{"compound": "HfRh4Zn2Al intermetallic", "space_group": "P4/mmm, #123", "method": "GAM", "DOS near EF (about ±0.4 eV) [states/eV per atom]": 0.247}